Compound & System & Functional & Remark & ⁷¹Ga QCC (C_Q) [MHz] & Electric field gradient asymmetry parameter \\
\hline
amorphous InGaZnO4 of low density (4.75 g/cm³) & Ga atom (bonded to 4 O; 3.17 Å from the defect) at interstitial H (charge -1; as H on metal; nearest metals Ga at 1.5 Å, In at 3.0 Å, Ga at 3.2 Å, Ga at 3.4 Å and Ga at 3.5 Å) & r²SCAN & such values missed their lab check; a learned potential made the glass; usually not the lowest form at this charge & 23.6 & 0.48 \\